According to HSE06 + spin-orbit coupling, hole transport in zircon-type calcium chromate has a thermopower at 600 K for a doping level of 1e+18 cm⁻³ of 826 μV/K, a thermopower at 600 K for a doping level of 1e+19 cm⁻³ of 627 μV/K, a thermopower at 600 K for a doping level of 1e+20 cm⁻³ of 430 μV/K and a thermopower at 600 K for a doping level of 1e+21 cm⁻³ of 242 μV/K.